DFT results

compound, space group, theory, magnetic moment [μB per atom]
Ti3TaC4, No. 221, r2SCAN, 0.00